1. SnGeSe3 (P21/c), nanosheet, 2 layers: r²SCAN+rVV10 conduction band minimum below the vacuum level 4.13 eV
2. W3Mo2S10 (Cm), sheet, 1 layer: HSE06+D3(BJ) conduction band minimum below the vacuum level 4.01 eV
3. MgAgCl3 (P-31m), (10-10) facet, 11.4 Å film: PBEsol conduction band minimum below the vacuum level 4.05 eV
4. InMnI3, thin (110)-oriented layer, about 8 Å thick (on the ordered crystal's own axes): HSE06 (remark: not the ground state) conduction band minimum below the vacuum level 3.47 eV
5. Pb3CdSnTe5 (Cm), (010) facet, 4.5 Å film: vdW-DF2 conduction band minimum below the vacuum level 4.10 eV
6. GeHfO3 (R3m), (11-20) facet, 5.8 Å film: r²SCAN+D3(BJ) conduction band minimum below the vacuum level 2.66 eV
7. CsIF (I4/mmm), (110) facet, 6.2 Å film: HSE06 conduction band minimum below the vacuum level 2.49 eV
8. NaPSe3 (C2/m), (010) facet, 15.3 Å film: optB88-vdW conduction band minimum below the vacuum level 3.23 eV
9. Bi2Sb2S3Te3, nanosheet: r2SCAN conduction band minimum below the vacuum level 4.89 eV
10. lutetium scandate (Pnma), (001) facet, 10.6 Å film: PBEsol conduction band minimum below the vacuum level 2.33 eV
11. InGaAl2P4 (I-42m), (100) facet, 11.1 Å film: HSE06 conduction band minimum below the vacuum level 3.94 eV
12. Hf2CN4 (P-3m1), (10-11) facet, 14.2 Å film: rMS-RPBEl conduction band minimum below the vacuum level 2.61 eV
13. LaCu2F6 (C2/m), (010) facet, 4.1 Å film: HISS (remark: doubtful: the cells may be in different spin or electronic states, so their differences needn't come from the stated change) conduction band minimum below the vacuum level 4.74 eV
14. copper metavanadate (P-1), (110) facet, 12.8 Å film: WC conduction band minimum below the vacuum level 7.43 eV
15. MgCd2S2Te (P3m1), (11-20) surface, 6.4 Å film: HSE06 conduction band minimum below the vacuum level 3.44 eV
16. TiRhAs (F-43m), (110) facet, 10.3 Å film: PBEsol conduction band minimum below the vacuum level 4.16 eV
17. strontium zirconate (C2/c), (010) facet, 10.0 Å film: MS-B86bl conduction band minimum below the vacuum level 1.68 eV
18. La2SnI2 (P-3m1), nanosheet, 3 layers: HSE06+D3 conduction band minimum below the vacuum level 4.18 eV
19. CsO4Br (I41/amd), (001) facet, 14.8 Å film: BLYP conduction band minimum below the vacuum level 3.38 eV
20. SrCoNiP2 (I-4m2), (100) facet, 3.8 Å film: HSEsol (remark: doubtful) conduction band minimum below the vacuum level 4.50 eV
21. CsLaTe2 (R-3m), (11-20) facet, 11.7 Å film: PBEsol conduction band minimum below the vacuum level 2.72 eV
22. IrPTe (P213), (001) surface, 15.1 Å film: LDA conduction band minimum below the vacuum level 4.89 eV
23. ZrTaN3 (Pnma), (100) surface, 11.4 Å film: HSE06 conduction band minimum below the vacuum level 4.94 eV
24. TiSiC2 (P-4m2), (100) facet, 11.1 Å film: PBEsol conduction band minimum below the vacuum level 4.00 eV